Simulation summary

Diffusion of interstitial argon in α-quartz GeO₂ (q=0) was studied in DFT (r2SCAN) (remark: this method missed its lab check), where its migration barrier (along [0 0 1]) equals 0.23 eV.